## CrZr$_2$Ge$_2$C [R-3m]
r²SCAN results
magnetization M: 0.00 μ_B/atom

## Sb$_2$F$_5$ [C2]
r²SCAN+rVV10 results
formation energy from the elements: -2.38 eV per atom

## MoAu$_2$PtO$_6$ [Pca2$_1$], non-spin-polarized
r²SCAN results
ρ$_{calc}$: 9.87 g cm⁻³
energy of cohesion: 4.48 eV per atom

## Cu$_4$GeO$_4$ [P4/mmm]
r²SCAN results
formation energy from the elements: -0.62 eV per atom

## PtNi$_2$Fe$_4$ [P2/m]
r²SCAN results
formation energy from the elements: -0.14 eV per atom

## IrCd$_3$O$_6$ [R-3c]
r²SCAN results
volume per atom: 14.2 Å³/atom

## YMnO2(BO3) [P3c1]
r²SCAN+U results
volume per atom: 10.8 Å³/atom

## Fr$_2$InCmCl$_6$ [Fm-3m], compare: mixture
LDA against the same mixture relaxed again results
LDA decomposition energy (compound minus competing-phase mixture): 54 meV/atom

## Fe8Ti3O18 [P3]
r²SCAN+U results
magnetization M: 0.00 μ_B/atom

## WIn$_2$N$_4$ [Fd-3m], non-spin-polarized
r²SCAN results
volume per atom: 12.8 Å³/atom

## TaLaBa$_2$O$_6$ [P2$_1$/c]
r²SCAN results
formation energy from the elements: -3.38 eV per atom

## CrPt$_3$CuS$_5$ [P-1]
r²SCAN+rVV10 results
remark: the magnetic order is undecided
magnetization M: 0.01 μ_B/atom

## CuBeGaSe3 [Cm]
r²SCAN results
G: 38 GPa
elastic modulus (E): 97 GPa

## Os$_3$MoTh$_2$ [R-3m]
r²SCAN results
volume per atom: 19.5 Å³/atom

## MnSiO$_3$ [C2/c]
r²SCAN+U results
G: 46 GPa
elastic modulus (E): 119 GPa

## GaRuO4 [P21/c]
r²SCAN+rVV10 results
maximum on-site magnetic moment: 1.40 μB
μ$_{0M}$: 0.00 T
E(lowest non-FM order) − E(FM): -159.9 meV per magnetic atom

## rutile FeO$_2$
revTPSS results
ρ$_{calc}$: 5.50 g cm⁻³

## TiScO$_3$ [R-3]
r²SCAN results
remark: the magnetic order is undecided
magnetization M: 0.20 μ_B/atom

## AgFe5O8 [P4332]
r²SCAN+U results
ρ$_{calc}$: 5.51 g cm⁻³
signed distance to the hull of all other phases (positive above): 64 meV/atom

## Zn$_2$PdNb [P4/mmm]
r²SCAN results
formation energy from the elements: -0.12 eV per atom

## Mg$_4$SrO$_5$ [Pmmn]
r²SCAN results
formation energy from the elements: -2.91 eV per atom

## Sc$_2$LaGe$_3$ [P6$_3$/mmc]
r²SCAN results
ρ$_{calc}$: 5.25 g cm⁻³
signed distance to the hull of all other phases (positive above): 166 meV/atom
energy of cohesion: 4.69 eV per atom
total DOS at the Fermi energy: 0.76 per eV per atom

## IrTi$_2$O$_6$ [P2$_1$/c]
r²SCAN+U results
E(lowest non-altermagnetic order) − E(lowest altermagnetic order): 0.0 meV per magnetic atom

## Pd$_4$Ni$_3$Mg [P4/mmm]
r²SCAN results
volume per atom: 13.4 Å³/atom